Simulation summary

1. La₆IrO₁₂ (101̄1) surface (R3̄, rhombohedral), outermost layer O, subsurface LaO: r2SCAN meta-GGA outer atoms move out from slab middle (O) -0.22 Å
2. Ba₂TiAs₃ (110) surface (Cmcm, orthorhombic), outermost layer Ba, subsurface As: r2SCAN+rVV10 outer atoms move out from slab middle (Ba) -0.17 Å
3. II-Ni₄Nb₂O₉ (001) surface, outermost layer a half-occupied layer of Ni, subsurface O, O, O, Nb, Ni, 3 O, Ni, Nb, O, O, O and 2 Ni: r2SCAN+U outer atoms move out from slab middle (Ni) -0.51 Å
4. Y2Co (C2/m), (20-1) surface, ending in Y over Y and Co: r2SCAN meta-GGA outer atoms move out from slab middle (Y) -0.06 Å
5. Pr2SiO4(CN2) (P-1), (100) surface, ending in N over Pr: r2SCAN meta-GGA outer atoms move out from slab middle (N) -0.01 Å
6. AgC₂S₂O₆F₆ (001) surface (P1̄, triclinic), outermost layer 2 F, subsurface F: r2SCAN+rVV10 outer atoms move out from slab middle (F) 0.00 Å
7. Y₂IrSi₂ (001) surface (C2/m, monoclinic), outermost layer Y, subsurface Si: r2SCAN meta-GGA outer atoms move out from slab middle (Y) -0.03 Å
8. Sr₅Al₉ (0001) surface (R3̄m, rhombohedral), outermost layer a half-occupied layer of Sr, subsurface Al: r2SCAN meta-GGA outer atoms move out from slab middle (Sr) -0.63 Å
9. InAs (100) surface, outermost layer a half-occupied layer of In, subsurface As: r2SCAN+rVV10 outer atoms move out from slab middle (In) -1.21 Å
10. Bi₅Ga₃Cl₁₂ (101̄4) surface (R3̄c, rhombohedral), outermost layer Cl, subsurface Ga, Cl, Cl, BiCl, Cl, Cl and Bi: r2SCAN+rVV10 outer atoms move out from slab middle (Cl) -0.06 Å
11. Cr3S4-type FeTi₂S₄ (201̄) surface, outermost layer S, subsurface Ti: r2SCAN meta-GGA outer atoms move out from slab middle (S) 0.06 Å
12. LiRuIn₂ (110) surface (Fm3̄m, cubic), outermost layer LiRuIn₂, subsurface LiRuIn₂: r2SCAN meta-GGA outer atoms move out from slab middle (Li) 0.14 Å, outer atoms move out from slab middle (Ru) -0.18 Å, outer atoms move out from slab middle (In) 0.08 Å
13. SbO(PO₄) (C2/c, monoclinic), (111̄) facet, outermost layer a half-occupied layer of Sb, subsurface O: r2SCAN meta-GGA outer atoms move out from slab middle (Sb) -0.03 Å
14. HfNi₄P₂ (211) surface (P4₂/mnm, tetragonal), outermost layer Ni, subsurface NiP: r2SCAN meta-GGA outer atoms move out from slab middle (Ni) -0.13 Å
15. YCr₂Si₂ (103) surface (I4/mmm, tetragonal), outermost layer Cr, subsurface Si: r2SCAN meta-GGA outer atoms move out from slab middle (Cr) -0.11 Å
16. Y₂Se₃ (010) surface (Fddd, orthorhombic), outermost layer Y₂Se₃, subsurface Y₂Se₃: r2SCAN+rVV10 outer atoms move out from slab middle (Y) -0.12 Å
17. Ba4Ir3O10 (Cmce), (010) surface, ending in O over Ba and Ir: r2SCAN meta-GGA outer atoms move out from slab middle (O) -0.03 Å
18. Y₃HfAs₄ (201) surface (Cmmm, orthorhombic), outermost layer Y₃HfAs₄, subsurface Y₃HfAs₄: r2SCAN meta-GGA outer atoms move out from slab middle (As) 0.09 Å, outer atoms move out from slab middle (Y) -0.09 Å, outer atoms move out from slab middle (Hf) -0.28 Å
19. LaP₂ (010) surface (Cc, monoclinic), outermost layer P, subsurface La: r2SCAN meta-GGA outer atoms move out from slab middle (P) 0.04 Å
20. YAlS₃ (121) surface (Pnma, orthorhombic), outermost layer S (out of 3 S), subsurface 2 S (out of 3 S) and S: r2SCAN meta-GGA outer atoms move out from slab middle (S) 0.21 Å
21. Y₂AlCrO₆ (101̄) surface (P2₁/c, monoclinic), outermost layer 2 O, subsurface O: r2SCAN+U outer atoms move out from slab middle (O) -0.18 Å
22. BaZn(CO₃)F₂ (101̄0) surface (P6₃/m, hexagonal), outermost layer a half-occupied layer of Ba, subsurface O: r2SCAN meta-GGA outer atoms move out from slab middle (Ba) -0.27 Å
23. SrGe(PO₄)₂ (001) surface (C2/m, monoclinic), outermost layer a half-occupied layer of Sr, subsurface O: r2SCAN meta-GGA outer atoms move out from slab middle (Sr) -0.34 Å
24. Au₂Sb₃Xe₂F₁₉ (111̄) surface (P1̄, triclinic), outermost layer F, subsurface F and F: r2SCAN+rVV10 outer atoms move out from slab middle (F) -0.14 Å
25. K₂SnCl₆ (010) surface (P2₁/c, monoclinic), outermost layer Cl, subsurface Cl: r2SCAN+rVV10 outer atoms move out from slab middle (Cl) -0.24 Å
26. LiRuF₆ (011̄2) surface (R3̄, rhombohedral), outermost layer F, subsurface 2 F: r2SCAN meta-GGA outer atoms move out from slab middle (F) 0.07 Å
27. Sr₂MnSb₂ (100) surface (Pnma, orthorhombic), outermost layer a half-occupied layer of Sb, subsurface 2 Sb and Mn: r2SCAN+rVV10 outer atoms move out from slab middle (Sb) 0.15 Å
28. Ru₂AlSn (111) surface (Fm3̄m, cubic), outermost layer a half-occupied layer of Sn, subsurface Ru: r2SCAN meta-GGA outer atoms move out from slab middle (Sn) -0.01 Å
29. BaZnAl (010) surface (Cmcm, orthorhombic), outermost layer Ba, subsurface Zn: r2SCAN+rVV10 outer atoms move out from slab middle (Ba) -0.02 Å
30. delta-AuSn (101̄0) surface, outermost layer Sn, subsurface 2 Au: r2SCAN meta-GGA outer atoms move out from slab middle (Sn) -0.21 Å
31. Co₂AuGe₄ (101̄4) surface (R3̄m, rhombohedral), outermost layer a half-occupied layer of Au, subsurface Ge: r2SCAN meta-GGA outer atoms move out from slab middle (Au) -0.75 Å
32. Co₄Pt (101) surface (I4/m, tetragonal), outermost layer Co, subsurface Co and Pt: r2SCAN meta-GGA outer atoms move out from slab middle (Co) -0.22 Å